First-principles data

- monoclinic (P21/c) HfO2 with Al on 6.25% of the cation sites and compensating vacancies on 1.56% of the O sites, clamped to the polar phase's (111) plane at -2% biaxial strain, in its own lowest orientation, one quasi-random Hf30Al2O63 cell: DFT (LDA) (remark: not checked against measurements; the monoclinic phase is strongly distorted) shortest axis of the pseudocubic unit cell 4.959 angstrom, intermediate axis length of the pseudocubic unit cell 5.091 angstrom, max(a$_{pc}$, b$_{pc}$, c$_{pc}$) 5.256 angstrom
- monoclinic Hf$_{0.5}$Zr$_{0.5}$O$_2$ (P21/c) alloyed with Ce at 6.25% of the metal sites, -2% biaxial strain relative to the polar phase's (001) plane, lowest-energy orientation for this phase, one Hf$_{15}$Zr$_{15}$Ce$_2$O$_{64}$ SQS cell: DFT (LDA) (remark: not checked against measurements) shortest axis of the pseudocubic unit cell 4.924 angstrom, intermediate axis length of the pseudocubic unit cell 5.111 angstrom, max(a$_{pc}$, b$_{pc}$, c$_{pc}$) 5.334 angstrom
- monoclinic (P21/c) ZrO2, clamped to the polar phase's (101) plane at +3% biaxial strain, in its own lowest orientation: r2SCAN+rVV10 (remark: not checked against measurements) shortest axis of the pseudocubic unit cell 5.034 angstrom, intermediate axis length of the pseudocubic unit cell 5.149 angstrom, max(a$_{pc}$, b$_{pc}$, c$_{pc}$) 5.213 angstrom
- non-polar orthorhombic (Pbcn) Hf0.5Zr0.5O2 with Pb on 3.12% of the cation sites and compensating vacancies on 1.56% of the O sites, stress-free, one quasi-random Zr16Hf15PbO63 cell: DFT (r2SCAN) (remark: not checked against measurements) shortest axis of the pseudocubic unit cell 4.958 angstrom, intermediate axis length of the pseudocubic unit cell 5.235 angstrom, max(a$_{pc}$, b$_{pc}$, c$_{pc}$) 5.726 angstrom
- antipolar o-HfO$_2$ (Pbca) with Zr substituted at 75% of the cation sites, fully relaxed, single Zr$_{24}$Hf$_8$O$_{64}$ SQS: r2SCAN+rVV10 shortest axis of the pseudocubic unit cell 5.022 angstrom, intermediate axis length of the pseudocubic unit cell 5.074 angstrom, max(a$_{pc}$, b$_{pc}$, c$_{pc}$) 5.250 angstrom
- tetragonal P42/nmc Hf$_{0.5}$Zr$_{0.5}$O$_2$ with La substituting 12.5% of the cation sites and charge-compensating vacancies on 3.12% of the O sites, +2% biaxial strain relative to the polar phase's (001) plane, lowest-energy orientation for this phase, one Hf$_{14}$Zr$_{14}$La$_4$O$_{62}$ SQS cell: DFT (r2SCAN) (remark: not checked against measurements; the tetragonal cell is distorted, and is tetragonal only on average) shortest axis of the pseudocubic unit cell 5.115 angstrom, intermediate axis length of the pseudocubic unit cell 5.228 angstrom, max(a$_{pc}$, b$_{pc}$, c$_{pc}$) 5.414 angstrom
- antipolar o-HfO$_2$ (Pbca) with Ti substituted at 6.25% of the cation sites, +2% biaxial strain relative to the polar phase's (111) plane, lowest-energy orientation for this phase, one Hf$_{30}$Ti$_2$O$_{64}$ SQS cell: r2SCAN+rVV10 (remark: not checked against measurements) shortest axis of the pseudocubic unit cell 5.025 angstrom, intermediate axis length of the pseudocubic unit cell 5.073 angstrom, max(a$_{pc}$, b$_{pc}$, c$_{pc}$) 5.254 angstrom
- polar orthorhombic (Pca21) HfO2, clamped to the polar phase's (011) plane at -1% biaxial strain, in its own lowest orientation: DFT (r2SCAN) (remark: not checked against measurements) shortest axis of the pseudocubic unit cell 5.030 angstrom, intermediate axis length of the pseudocubic unit cell 5.052 angstrom, max(a$_{pc}$, b$_{pc}$, c$_{pc}$) 5.194 angstrom
- tetragonal P42/nmc HfO$_2$ with La substituting 12.5% of the cation sites and charge-compensating vacancies on 3.12% of the O sites, fully relaxed, single Hf$_{28}$La$_4$O$_{62}$ SQS: r2SCAN+rVV10 (remark: not checked against measurements; the tetragonal cell is distorted, and is tetragonal only on average; nearer to cubic than to tetragonal) shortest axis of the pseudocubic unit cell 5.133 angstrom, intermediate axis length of the pseudocubic unit cell 5.137 angstrom, max(a$_{pc}$, b$_{pc}$, c$_{pc}$) 5.191 angstrom
- ZrO$_2$:Ga (12.5 cat%) in the monoclinic P21/c phase with compensating V_O on 3.12% of sites, +2% biaxial strain relative to the polar phase's (111) plane, lowest-energy orientation for this phase, one Zr$_{28}$Ga$_4$O$_{62}$ SQS cell: r2SCAN+rVV10 (remark: not checked against measurements) shortest axis of the pseudocubic unit cell 4.949 angstrom, intermediate axis length of the pseudocubic unit cell 5.154 angstrom, max(a$_{pc}$, b$_{pc}$, c$_{pc}$) 5.311 angstrom
- polar orthorhombic (Pca21) ZrO2 with Si on 6.25% of the cation sites, clamped to the polar phase's (001) plane at -2% biaxial strain, in its own lowest orientation, one quasi-random Zr30Si2O64 cell: DFT (LDA) (remark: not checked against measurements) shortest axis of the pseudocubic unit cell 4.904 angstrom, intermediate axis length of the pseudocubic unit cell 5.071 angstrom, max(a$_{pc}$, b$_{pc}$, c$_{pc}$) 5.132 angstrom
- tetragonal P42/nmc Hf$_{0.5}$Zr$_{0.5}$O$_2$ with Be substituting 3.12% of the cation sites and charge-compensating vacancies on 1.56% of the O sites, -2% biaxial strain relative to the polar phase's (001) plane, lowest-energy orientation for this phase, one Zr$_{16}$Hf$_{15}$BeO$_{63}$ SQS cell: r2SCAN+rVV10 (remark: not checked against measurements) shortest axis of the pseudocubic unit cell 4.937 angstrom, intermediate axis length of the pseudocubic unit cell 5.110 angstrom, max(a$_{pc}$, b$_{pc}$, c$_{pc}$) 5.139 angstrom
- t-phase (P42/nmc) Hf$_{0.5}$Zr$_{0.5}$O$_2$ with Al and Y dopants on 3.12% and 3.12% of the cation sites and compensating vacancies on 1.56% of the O sublattice, fully relaxed, single Hf$_{15}$Zr$_{15}$AlYO$_{63}$ SQS: hybrid DFT (HSE06) (remark: not checked against measurements; the tetragonal cell is distorted, and is tetragonal only on average) shortest axis of the pseudocubic unit cell 5.076 angstrom, intermediate axis length of the pseudocubic unit cell 5.079 angstrom, max(a$_{pc}$, b$_{pc}$, c$_{pc}$) 5.191 angstrom
- HfO$_2$ in the orthorhombic Pbcn structure with 6.25% Sc and 6.25% Ta substitution on the cation sublattice, fully relaxed, single Hf$_{28}$Sc$_2$Ta$_2$O$_{64}$ SQS: r2SCAN+rVV10 (remark: not checked against measurements) shortest axis of the pseudocubic unit cell 4.885 angstrom, intermediate axis length of the pseudocubic unit cell 5.196 angstrom, max(a$_{pc}$, b$_{pc}$, c$_{pc}$) 5.710 angstrom
- tetragonal P42/nmc Hf$_{0.75}$Zr$_{0.25}$O$_2$ with Sc substituting 6.25% of the cation sites and charge-compensating vacancies on 1.56% of the O sites, fully relaxed, single Hf$_{23}$Zr$_7$Sc$_2$O$_{63}$ SQS: r2SCAN+rVV10 (remark: not checked against measurements) shortest axis of the pseudocubic unit cell 5.054 angstrom, intermediate axis length of the pseudocubic unit cell 5.055 angstrom, max(a$_{pc}$, b$_{pc}$, c$_{pc}$) 5.154 angstrom
- ZrO$_2$, antipolar o-phase (Pbca), Al on 6.25% of cation sites, 1.56% of O sites vacant for charge compensation and another 1.56% of O sites vacant without compensation, fully relaxed, single Zr$_{30}$Al$_2$O$_{62}$ SQS: DFT (PBEsol) (remark: not checked against measurements) shortest axis of the pseudocubic unit cell 5.012 angstrom, intermediate axis length of the pseudocubic unit cell 5.056 angstrom, max(a$_{pc}$, b$_{pc}$, c$_{pc}$) 5.210 angstrom